Simulation summary

According to PBEsol on HSE06 geometries, Lu(Hf)-Ti(Hf) in monoclinic hafnium oxide (q = +2, S = 3/2, approximately C1 symmetry) has a N↑ − N↓ summed over all Hf atoms of -0.08 electrons, a N↑ − N↓ summed over all Lu atoms of 0.02 electrons, a N↑ − N↓ summed over all O atoms of 3.11 electrons and a N↑ − N↓ summed over all Ti atoms of -0.04 electrons.